Simulation summary

WLiNa2O3F3 (space group R3) / GGA-PBEsol / density: 4.529 g/cm3 / mean distance to the closest neighbouring atom: 2.010 Å / lattice parameter a: 5.347 Å / c-axis lattice parameter: 15.18 Å / mean separation ⟨d⟩ between sodium and its 6 closest neighbors: 2.343 Å / mean separation ⟨d⟩ between lithium and its 6 closest neighbors: 2.127 Å
YNpSb2 (yttrium neptunium antimonide) (space group P4/mmm) / GGA-PBEsol / net spin moment: 1.0 μB per atom
Y-Pt-Cu compound YPt2Cu (space group P4/mmm), neutral H interstitial, 32-atom simulation cell, with respect to the elemental phases / r²SCAN (remark: doubtful) / energy of formation: 0.6 eV
MgC2 (space group P42/mnm), Nb substituting for Mg, 1 in 16 / mTASK / calculated widest band gap in the vicinity of the Fermi level: 1.925 eV / calculated occupied-unoccupied gap: 0.590 eV
Ca2Sr2Si3GeN4 (space group Pm) / N12 / average volume per atom: 16 Å³ per atom
Ge3Te4 (space group R-3m) / rVV10 / heat of formation: -0.1 eV/atom
MgB (magnesium boride) (space group R-3m), (11-20) surface plane, 4.7 Å thick / LDA (remark: doubtful) / DOS near E_F (about ±0.2 eV): 0.460 states/eV per atom
Pt2NiAl4 (space group R-3m), (10-10) surface, 3.6 Å film / HSE / DOS near E_F (about ±0.2 eV): 0.391 states/eV per atom